Compound  Space group  System  Method  Remark  Result  lab value
CaMoF3  Pm-3m  -  r²SCAN  -  volume 17 Å³ per atom  -
CsNbBr6  C2/c  -  r2SCAN+rVV10  -  ρ 4.51 g cm⁻³; energy above the lowest-energy combination of other phases -58 meV per atom; atomisation energy per atom 3.38 eV atom⁻¹  -
K2Mn3S4  Ibam  -  r²SCAN  -  max. atomic moment 4.24 μB; μ0M 0.78 T  -
Ti3B2O  Cmmm  -  GGA-PBE  -  E_f -1.4 eV atom⁻¹  -
LiMg2AgC6  P1  -  r²SCAN  -  magnetization M 0.0 μB/atom  -
ScMn2  Cmcm  -  r²SCAN  -  E_f -0.1 eV atom⁻¹  -
CsPdSn  I-42m  -  r²SCAN  -  volume 34 Å³ per atom  -
MgAl2TiN4  P-3m1  -  r²SCAN  -  magnetization M 0.0 μB/atom  -
Cs3BO3  Cc  spin-unpolarized  GGA-PBE  -  volume 26 Å³ per atom  -
CoMnN2  Pna2_1  -  r²SCAN  -  magnetization M 0.0 μB/atom  -
LiAlSi2N4  Cmc2_1  -  GGA-PBE  -  magnetization M 0.0 μB/atom  -
GdHS  P6_3/mmc  -  GGA-PBE  -  volume 16 Å³ per atom  -
FeRuTe4  P2/m  -  r²SCAN  -  ρ 8.32 g cm⁻³; energy above the lowest-energy combination of other phases 20 meV per atom; atomisation energy per atom 3.56 eV atom⁻¹  -
CaC2  C2/m  -  r²SCAN  -  E_f -0.1 eV atom⁻¹  CaC2 (tetragonal, I4/mmm): formation enthalpy -14.1 kcal/mol, or -0.204 eV/atom
Gd5Ge3C  P6_3/mcm  -  r²SCAN  -  volume 23 Å³ per atom  -
HfIrSi  P-62m  compare: structure  LDA  -  volume V calculated within the local density approximation (LDA) 15.14 Å³ per atom; formation energy in the local density approximation -1.103 eV atom⁻¹  -
NaLiY2O4  Pmma  -  r²SCAN  -  energy above the lowest-energy combination of other phases 24 meV per atom  -
RbPt2  Cmmm  -  r²SCAN  -  volume 24 Å³ per atom  -
Li3MoCl6  Cm  -  r2SCAN+D4  -  E_f -1.7 eV atom⁻¹  -
Ho5O5Br3Cl2  P4/nmm  -  HSE  4f levels left out  calculated lowest direct bandgap 5.66 eV  -
MnVN2  Cmcm  -  r²SCAN  -  magnetization M 0.0 μB/atom  -
LiYBr2  P6_3/mmc  -  HSEsol  -  calculated Eg 0.3 eV  -
SrSeO4  I4_1/a  -  GGA-PBE  -  magnetization M 0.0 μB/atom  -
V5B4S4  P2/m  -  GGA-PBE  -  max. atomic moment 1.10 μB; μ0M 0.00 T; absolute value of the spin polarization at EF 0.0 %; energy advantage of parallel spin alignment over the best alternative arrangement -24 meV per magnetic atom  -
AgF3  P6_122  -  DD-r2SCANH with spin-orbit coupling  -  difference between the lowest direct and fundamental band gaps (E_dir − Eg) in DD-r2SCANH 0.23 eV  -
CaCoO3  Pnma  -  r²SCAN  -  E_f -2.0 eV atom⁻¹  -
LiScF4  P2/c  -  r²SCAN  -  calculated lowest direct bandgap 7.34 eV  -
KLiBe2As2  P-3m1  -  r2SCAN+rVV10  -  E_f -0.5 eV atom⁻¹  -
AgAu3  Pmmn  -  r²SCAN  -  volume 18 Å³ per atom  -
KCoO2  I-42d  -  r2SCAN+U  -  E(lowest non-altermagnetic order) − E(lowest altermagnetic order) 62.0 meV per magnetic atom  -
LiTl2FeCl6  P4/mbm  transition: Néel  r2SCAN+U+rVV10 fit to orders, mean field  -  molecular-field Néel point (fit to ordered spin states) 557 K  -
LiNi4O8  Cm  -  r²SCAN  -  E_f -1.1 eV atom⁻¹  -